First-principles data

* TaSi2 (tantalum disilicide) in P6_222, antisite disorder, S_LRO = 0.50, versus 1 for the ordered crystal and 0 for random site occupancy: DFT (PBEsol) (remark: the lattice partly rebuilt itself on relaxing; a cell changed shape, which a film might not allow) typical Ta–Ta nearest-neighbor distance 2.86 Å, typical nearest-neighbor distance from Ta to Si 2.57 Å, typical Si–Si nearest-neighbor distance 2.46 Å